Simulation summary

* As1 La1 Sb1 Zn2 (P4/nmm, no. 129): DFT-r2SCAN density of states within about 0.2 eV of the Fermi energy 0.342 states/eV per atom
* Mo3 Pt5 (P4/mmm, no. 123): DFT-PBEsol density of states within about 0.2 eV of the Fermi energy 0.723 states/eV per atom
* In3Ga2PSb4 (Imm2): DFT-r2SCAN density of states within about 0.2 eV of the Fermi energy 0.018 states/eV per atom
* Ga1 Tl2 Zr1 (I4/mmm, no. 139): OFR2 density of states within about 0.2 eV of the Fermi energy 0.320 states/eV per atom, average vF 7.220 10⁵ m/s
* Fe1 Pd7 (Fm-3m, no. 225), (110) biaxial strain, ε∥ = +2.25%, ε⊥ = 0: DFT (LDA) density of states within about 0.2 eV of the Fermi energy 1.382 states/eV per atom, spin polarisation near the Fermi level -28.81 %, highest spin moment of any atom 3.330 μ_B, spin-orbit-induced magnetic anisotropy energy (positive for an easy axis) -0.001 meV atom⁻¹, magnetocrystalline anisotropy energy density (positive for an easy axis) -0.009 MJ/m³, orbital moment of the most magnetic element 0.078 μ_B
* Pd1 Sn1 U1 (P63/mmc, no. 194): DFT (LDA) density of states within about 0.2 eV of the Fermi energy 1.650 states/eV per atom, spin polarisation near the Fermi level 42.27 %, highest spin moment of any atom 1.758 μ_B; vs measured: Pd1 Sn1 U1 (GaGeLi type, P63mc): ordered moment 2 μB (for U, approximate value)
* RuSi (P63/mmc): GW (G0W0@PBEsol) density of states within about 0.2 eV of the Fermi energy 0.522 states/eV per atom
* Fe1 Ge4 La2 Rh1 (Amm2, no. 38), ε_biax = +1.5% in the (010) plane: DFT-PBEsol (remark: doubtful: the average over energy may be far from the value at the Fermi level itself, and can even change the other way) density of states within about 0.2 eV of the Fermi energy 0.496 states/eV per atom
* Ag4 Au3 Sr2 (Fmmm, no. 69): SCAN+rVV10 density of states within about 0.2 eV of the Fermi energy 0.327 states/eV per atom
* Rh4PtSi2 (R-3m), on the lattice of Rh4NiSi2: DFT-r2SCAN density of states within about 0.2 eV of the Fermi energy 0.544 states/eV per atom, single-crystal elastic constant C11 340.6 GPa, single-crystal elastic constant C12 383.7 GPa, single-crystal elastic constant C13 257.4 GPa, single-crystal elastic constant C33 320.9 GPa, single-crystal elastic constant C44 95.30 GPa
* corundum-type V2O3 (R-3c, no. 167), shear strain of +3.38% between the [0001] and [11-20] directions: optB88-vdW density of states within about 0.2 eV of the Fermi energy 0.864 states/eV per atom, spin polarisation near the Fermi level 63.57 %, highest spin moment of any atom 1.795 μ_B; vs measured: unstrained V2O3 (R-3c): ordered moment 1.2 μB (for V)
* PtTe2 (P-3m1): SCAN density of states within about 0.2 eV of the Fermi energy 0.395 states/eV per atom, average vF 5.642 10⁵ m/s
* C2 V2 Zr1 (Immm, no. 71): r2SCAN+SOC density of states within about 0.2 eV of the Fermi energy 0.365 states/eV per atom
* Ni5InP (P4/mmm): r2SCAN+rVV10 density of states within about 0.2 eV of the Fermi energy 0.213 states/eV per atom
* Co2 Fe5 Pd1 (I-4m2, no. 119), ε_biax = +0.5% in the (001) plane: DFT-r2SCAN density of states within about 0.2 eV of the Fermi energy 0.692 states/eV per atom, spin polarisation near the Fermi level -65.07 %, highest spin moment of any atom 2.932 μ_B
* Ir1 Ta2 (I4/mmm, no. 139): DFT-r2SCAN density of states within about 0.2 eV of the Fermi energy 0.936 states/eV per atom, average vF 3.726 10⁵ m/s
* BaCa3Sn2Sb4 (C2), at 1 GPa: mBEEF density of states within about 0.2 eV of the Fermi energy 0.349 states/eV per atom
* Ag1 Cd1 Pd2 (Fm-3m, no. 225): OFR2 density of states within about 0.2 eV of the Fermi energy 0.250 states/eV per atom, average vF 8.324 10⁵ m/s
* NiGe (C2/m): HISS density of states within about 0.2 eV of the Fermi energy 0.215 states/eV per atom
* Mn3Pb (Pm-3m): r2SCAN+rVV10 (remark: not the ground state) density of states within about 0.2 eV of the Fermi energy 1.139 states/eV per atom, average vF 3.152 10⁵ m/s, spin polarisation near the Fermi level -69.41 %, highest spin moment of any atom 3.900 μ_B
* Ge2 Mn2 Sm1 (I4/mmm, no. 139): DFT-PBEsol density of states within about 0.2 eV of the Fermi energy 2.196 states/eV per atom, spin polarisation near the Fermi level 61.35 %, highest spin moment of any atom 5.439 μ_B
* Al1 Ge1 Pt5 (P4/mmm, no. 123): DFT-PBEsol density of states within about 0.2 eV of the Fermi energy 0.460 states/eV per atom, Voigt–Reuss–Hill shear modulus 88.75 GPa, VRH-averaged elastic modulus E 235.6 GPa, single-crystal elastic constant C11 319.2 GPa, single-crystal elastic constant C12 199.5 GPa, single-crystal elastic constant C13 175.8 GPa
* Fe1 La2 Ni1 O6 (R-3, no. 148): DFT-PBEsol density of states within about 0.2 eV of the Fermi energy 0.479 states/eV per atom, spin polarisation near the Fermi level -91.27 %
* La3SnN2 (I4/mmm): DFT-PBEsol density of states within about 0.2 eV of the Fermi energy 0.585 states/eV per atom
* perovskite-type YRh3B (Pm-3m): v2-sregTM density of states within about 0.2 eV of the Fermi energy 0.701 states/eV per atom
* CaLaPt2Si4 (Amm2): HSE12 density of states within about 0.2 eV of the Fermi energy 0.284 states/eV per atom
* Co3PtNi2 (P2/m), +1.5% uniaxial strain along [010]: DFT-r2SCAN density of states within about 0.2 eV of the Fermi energy 0.764 states/eV per atom, spin polarisation near the Fermi level -63.50 %, highest spin moment of any atom 2.068 μ_B, strain energy 2.935 meV atom⁻¹, σ_uniaxial (tensile > 0) 5.090 GPa
* Hf2 Se6 V1 (C2/m, no. 12): rev-vdW-DF2 density of states within about 0.2 eV of the Fermi energy 0.524 states/eV per atom, spin polarisation near the Fermi level 78.77 %, highest spin moment of any atom 1.178 μ_B
* Y2AuMg (Fm-3m), +2% biaxial strain in the (111) plane: SCAN density of states within about 0.2 eV of the Fermi energy 0.687 states/eV per atom, average vF 4.182 10⁵ m/s
* C1 In1 Yb3 (Pm-3m, no. 221), uniaxial strain ∥ [111]: -1.5%: DFT-PBEsol (remark: doubtful: two programs disagree under PBEsol) density of states within about 0.2 eV of the Fermi energy 1.501 states/eV per atom, σ_uniaxial (tensile > 0) -0.802 GPa
* Al4 Ge2 La3 (C2/m, no. 12): LDA (VWN) density of states within about 0.2 eV of the Fermi energy 0.395 states/eV per atom
* KPdF6 (R-3m), -1.2% uniaxial strain along [1-100]: vdW-DF3-opt1 density of states within about 0.2 eV of the Fermi energy 1.099 states/eV per atom